Simulation summary

crystal, symmetry, expt., functional, result
Ca6GaSn2, P-62m, -, DFT (r2SCAN), plasma frequency 2.58 eV; rms Fermi velocity 5.26 ×10⁵ m/s; resistivity times mean free path 40.3 ×10⁻¹⁶ Ω m²; lowest plasma frequency 0.31 eV; highest plasma frequency 4.44 eV; resistivity times mean free path along best axis 13.6 ×10⁻¹⁶ Ω m²
cesium barium cadmium oxide Cs₂BaCd₂O₄, "C2/m, #12", -, DFT (r2SCAN), formation energy -1.60 eV per atom
FeRb₂Te₃O₁₂, "R3̄m, #166", -, DFT (r2SCAN), "electrons per atom (filled shells, Rb 4p) 6.0; band centre from the valence band top (filled shells, Rb 4p) -9.20 eV; electrons per atom (filled shells, Fe 3d) 5.7; band centre from the valence band top (filled shells, Fe 3d) -4.62 eV; electrons per atom (filled shells, Te 5s) 0.7; band centre from the valence band top (filled shells, Te 5s) -10.67 eV"
Zr2PdCu2, P4/mbm, -, DFT (r2SCAN), width of hyperbolic range 0.00 eV; mean interband ε2 from 800 to 2500 nm 30
rubidium telluride RbTe₆, "C2/c, #15", -, r2SCAN+rVV10, mean Bader charge (Rb) 0.78 e; mean Bader charge (Te) -0.13 e
CaPd₂InGa intermetallic, "P4/nmm, #129", -, DFT (r2SCAN), bulk modulus 86 GPa
CuRbH₂F₈, "C2/m, #12", -, DFT (r2SCAN), calculated band gap 1.13 eV
CsCdI3, C2/m, -, r2SCAN+rVV10, mean Bader basin volume (Cs) 41.4 Å³; mean Bader basin volume (Cd) 22.9 Å³; mean Bader basin volume (I) 53.2 Å³
Rb3Ac3PuO8, R-3m, -, r2SCAN+U, volume 21.9 Å³ per atom
CuMn₂P₃O₁₂, "P1̄, #2", -, r2SCAN+U, elastic constant (C24) 19.5 GPa; elastic constant (C25) -12.5 GPa; elastic constant (C26) 13.7 GPa; elastic constant (C34) 14.6 GPa; elastic constant (C35) 6.0 GPa; elastic constant (C36) 1.4 GPa
ammonium dihydrogen arsenate, "I4̄2d, #122", density = 2.311 g/cm³ (298 K), DFT (r2SCAN), density 2.40 g/cm³
calcium rhodium tin germanide Ca₂RhSnGe, "C2/m, #12", -, DFT (r2SCAN), mean Bader basin volume (Ca) 14.8 Å³; mean Bader basin volume (Rh) 24.6 Å³; mean Bader basin volume (Sn) 40.5 Å³; mean Bader basin volume (Ge) 22.8 Å³
BaSr₁₂Ca₆ intermetallic, "R3̄, #148", -, DFT (r2SCAN), nearest neighbours (Sr–Sr) 4.08 Å; nearest neighbours (Sr–Ca) 4.11 Å; nearest neighbours (Ba–Sr) 4.29 Å
PrCu₄Al₈ intermetallic, "I4/mmm, #139", -, DFT (r2SCAN), permittivity at 633 nm (ε1) -2.7; permittivity at 633 nm (ε2) 32
Ni₄CuZn₅ intermetallic, "P4/mmm, #123", -, DFT (r2SCAN), "electrons per atom (filled shells, Ni 3d) 9.1; band centre from the Fermi level (filled shells, Ni 3d) -1.80 eV; electrons per atom (filled shells, Cu 3d) 9.8; band centre from the Fermi level (filled shells, Cu 3d) -3.45 eV; electrons per atom (filled shells, Zn 3d) 10; band centre from the Fermi level (filled shells, Zn 3d) -7.53 eV"
Ca₃Ga₂ intermetallic, "Immm, #71", -, DFT (r2SCAN), formation energy -0.44 eV per atom